Calculated properties

According to r²SCAN, TaPd₂Al in P4/mmm has a ΔEf of -0.59 eV/atom. According to DFT-LDA, NiPdSi₄ in P4/mmm has a V/N of 14.2 Å^3/atom. According to PET-OMat-S (machine-learned potential), MnCo₂Sn in Fm-3m (biaxial ε∥ = +3%, (001) plane) has an energy relative to the unstrained structure of 15.23 meV atom⁻¹ and an average in-plane normal stress (+ tensile, − compressive) of 5.885 GPa. At the WC level, TaTiGe2Si2 in C2 (on the lattice of ZrTiGe2Si2) shows a density of states within about 0.2 eV of the Fermi energy of 0.348 states/eV per atom.